Computed values

We ran HSE06 hybrid DFT on an O vacancy near the interface of SiO2 on Si0.75Ge0.25(110) strained to Si (5.5 Å into the amorphous SiO2 from interface 2, at a site bonded to 2 Si) (remark: one site in one model; one charge is only metastable; this method missed its lab check) and found that its energy of the +1/0 transition level relative to the valence-band edge of Si$_{0.75}$Ge$_{0.25}$ is -1.68 eV, its E$_{CBM}$(Si$_{0.75}$Ge$_{0.25}$) − ε(+1/0) is 2.58 eV, its E(+1/0) − E$_{V}$, with E$_{V}$ of amorphous SiO$_{2}$ is 2.18 eV and its (+1/0) charge transition level below the CBM of amorphous SiO$_{2}$ is 5.30 eV.
We ran HSE06 hybrid DFT on a Si dangling bond (Si₂Ge back-bonds) near the interface of HfO$_{2}$/SiO$_{2}$ with Si$_{0.75}$Ge$_{0.25}$(001) strained to the Si lattice (d = 0.5 Å into Si$_{0.75}$Ge$_{0.25}$, measured from interface 1 (SiO$_{2}$ on the upper (001) face of Si$_{0.75}$Ge$_{0.25}$)) (remark: one site in one model; this method failed its lab check on Si and SiC) and found that its energy of the 0/-1 transition level relative to the valence-band edge of Si$_{0.75}$Ge$_{0.25}$ is 0.57 eV.